Simulation summary

1. GaTaHf [#69]: MACE-MPA-0 (machine-learned potential) volume per atom 17.9 Å³/atom
2. CuCoHfSi2 [#119], constrained to the HfRhCuSi2 lattice: r2SCAN meta-GGA (remark: without LO-TO splitting) ω_max(Γ) 444 1/cm
3. Zn6SeSTe4 [I222]: r2SCAN+rVV10 direction-averaged hole mass mh (harmonic mean) 0.336 m_e
4. NiTiGe [#189]: LDA (VWN) DOS near EF (about ±0.2 eV) 0.683 states/eV per atom
5. TaZrSi4 [Cm]: rMS-RPBEl DOS near EF (about ±0.2 eV) 0.456 states/eV per atom
6. 4H-SnS2, external pressure of 4 GPa: r2SCAN+D3(BJ) lattice parameter a 3.609 angstrom, length of lattice vector c 11.12 angstrom, ρ_calc 4.839 g/cm³, ⟨dNN⟩ 2.544 angstrom, minimum first-shell distance around S 2.543 angstrom, longest S–X distance (X = first-shell neighbor) 2.546 angstrom [experiment: SnS2 (P-3m1) at ambient pressure: density = 4.5 g/cm³ (288 to 298 K); SnS2 (berndtite-4H, P63mc) at ambient pressure: a = 3.65, c = 11.8 Å]
7. SnInCuTe3Se [#1]: GGA-PBEsol formation energy -0.21 eV atom⁻¹
8. wurtzite-derived Zn2PN3, (010) plane strained biaxially by +2%, remaining dimensions unchanged: HSE06 hybrid DFT calculated lowest direct bandgap 4.676 eV
9. InGa2AlO6 [P1]: MACE-MPA-0 (machine-learned potential) bulk elastic modulus 166 GPa
10. SiH3Br [#36]: HSE06+D3 calculated lowest direct bandgap 6.159 eV
11. TiLaBN [#129]: optPBE-vdW formation energy -0.88 eV atom⁻¹
12. GaCuAg2F6 [#12]: DFT-LDA electron effective mass m* 0.82 m_e